DFT results

low-density amorphous structure of InGaZnO4 at 5.24 grams per cubic centimetre, Zn atom (neighbours O at 1.92, 1.95 and 2.01 Å; H at 1.79 Å; nearest metal Zn at 2.80 Å; 1.79 Å from the defect) at an O vacancy holding one H (charge +1; as H on metal; the missing O was bonded to 1 In, 1 Ga and 1 Zn; nearest metals Zn at 1.8 Å, In at 2.0 Å, Ga at 2.8 Å, Zn at 3.0 Å and Zn at 3.3 Å) by HSE06 on r2SCAN geometries (remark: such values missed their lab check; a learned potential made the glass; the structure isn't a minimum in HSE06) => zinc-67 quadrupolar coupling C_Q 17.6 MHz, quadrupole asymmetry parameter η 0.60